Calculated properties

crystal, symmetry, system, experiment, theory, computed band gap [eV]
Ru2PtGa3, -, "(010)-oriented slab, parent-cubic {110} orientation, with a thickness of about 13 Å", -, rMS-RPBEl, 0.0
niobium disulfide, #63, -, "NbS2 (2H, P63/mmc): band gap 0 eV (a metal, no gap)", HSE06+D3(BJ), 0.0
Mn5Fe3Co4Sn2Si2, #121, -, -, HSE03, 0.0
Heusler ScPd2In, -, "(110)-oriented surface, 4.6 Å thick film", -, DFT-HSE06, 0.0
Au6InBi5, #155, -, -, DFT-HSE06, 0.0
ZrTi6Sn4, #166, -, -, DFT-PBEsol, 0.0
Y6C2N, #12, "(010)-oriented surface, 5.3 Å thick film", -, DFT (LDA), 0.0
TiIrSi, #62, -, -, DFT (LDA), 0.0